crystal	symmetry	case	theory	result
B4N3As	P3m1, no. 156	+2.4% biaxial strain in the (0001) plane	GFN1-xTB (tight binding)	strain energy per atom 17.63 meV atom⁻¹; half-trace of the in-plane stress tensor (compression negative) 14.64 GPa
ordered Ge0.25Si0.75	Pmma, no. 51	-1% uniaxial strain along [100]	SevenNet-l3i5 (machine-learned potential)	strain energy per atom 0.797 meV atom⁻¹; uniaxial stress σ (positive in tension) -1.206 GPa
ordered AlAs0.25Sb0.75	P-4m2, no. 115	+2% uniaxial strain along [100], other dimensions held	DFT-LDA	strain energy per atom 3.654 meV atom⁻¹; uniaxial stress σ (positive in tension) 2.114 GPa
ZrMnCoGe	F-43m, no. 216	-3% biaxial strain in the (001) plane	SevenNet-0 (machine-learned potential)	strain energy per atom -3.473 meV atom⁻¹; half-trace of the in-plane stress tensor (compression negative) 1.387 GPa
hexagonal GeSb4Te7	P-3m1	+0.8% uniaxial strain along [1-100]	DFT-LDA	strain energy per atom 0.357 meV atom⁻¹; uniaxial stress σ (positive in tension) 0.492 GPa
zinc orthosilicate-III	Pnma, no. 62	+1% biaxial strain in the (010) plane	PET-OMat-S (machine-learned potential)	strain energy per atom 1.035 meV atom⁻¹; half-trace of the in-plane stress tensor (compression negative) 1.297 GPa
GaAlN2	Pmn21	-4.5% biaxial strain in the (001) plane	PET-OMat-S (machine-learned potential)	strain energy per atom 66.50 meV atom⁻¹; half-trace of the in-plane stress tensor (compression negative) -22.69 GPa
CaZn7O8	P3m1, no. 156	+2.25% biaxial strain in the (10-10) plane	r2SCAN meta-GGA	strain energy per atom 6.179 meV atom⁻¹; half-trace of the in-plane stress tensor (compression negative) 3.582 GPa
Sc2InAlN4	C2/m, no. 12	-1.6% uniaxial strain along [100]	PET-MAD-S 1.6 (machine-learned potential)	strain energy per atom 3.483 meV atom⁻¹; uniaxial stress σ (positive in tension) -6.378 GPa
carobbiite (potassium fluoride)	-	+0.8% biaxial strain in the (111) plane	DFT (PBEsol)	strain energy per atom 0.189 meV atom⁻¹; half-trace of the in-plane stress tensor (compression negative) 0.412 GPa
CsInW2O8	P-3m1	-2% biaxial strain in the (10-10) plane	SevenNet-l3i5 (machine-learned potential)	strain energy per atom 1.922 meV atom⁻¹; half-trace of the in-plane stress tensor (compression negative) -0.755 GPa
CuInTe2 (copper indium ditelluride)	I-42d, no. 122	-3% uniaxial strain along [100]	r2SCAN meta-GGA	strain energy per atom 3.095 meV atom⁻¹; uniaxial stress σ (positive in tension) -1.049 GPa